DFT results

According to PBE+D3(BJ), ZrWS4 (P-6m2) (+1% biaxial strain in the (0001) plane) has an atomic volume of 20 Å3/atom.
At the GGA-PBEsol level, tetragonal In3P2Sb (I-4m2) shows an incompressibility of 57 GPa.
At the DFT-LDA level, rhombohedral PbSiPAs (R3m) shows an electronic DOS in a window of about ±0.2 eV centered on the Fermi energy of 0.291 states/eV per atom and an average Fermi velocity of 10.19 10⁵ m/s.
At the r²SCAN level, tetragonal Cu2YBaO5 (P4/mmm) (biaxially strained by -1.5% in the (001) plane) shows an electronic DOS in a window of about ±0.2 eV centered on the Fermi energy of 0.457 states/eV per atom and a half-trace of the in-plane stress tensor (compression negative) of -5.527 GPa.
According to rSCAN, tetragonal HfTa2C3 (I4/mmm) (remark: doubtful: it includes the strain energy of another functional's geometry) has an E_form of -0.9 eV/atom.
At the GGA-PBE level, tetragonal InSc2YN4 (P4mm) (at 7.5 GPa) shows a hole effective mass (harmonic mean over directions) of 0.392 m_0.
At the rev-vdW-DF2 level, triclinic Re2O4Cl5 (P1) (remark: doubtful) shows an electron band mass of 4.26 m_0.
According to PET-OMat-S (machine-learned potential), Ga3Ge2 (P4/mbm) has a C44 of 19.11 GPa, a ν_VRH of 0.350, a polycrystalline longitudinal elastic wave velocity v_l of 3.556 km/s, an aggregate shear-wave velocity V_S of 1.707 km/s and a θ_D from elastic constants of 210.1 K.